DFT results

NaGaO2 (I-42d), -3% biaxial strain in the (100) plane
functional: RS-DDH
calculated energy gap: 6.0 eV